Task: estimate the r²SCAN result for the Mg_In defect in intermetallic CrPd6In [Pmmm] (1 in every 4 substituted).
Answer: electronic DOS in a window of about ±0.4 eV centered on the Fermi energy 0.863 states/eV per atom, total magnetic moment per cell 0.000 μB and maximum atom-resolved spin moment 3.385 μB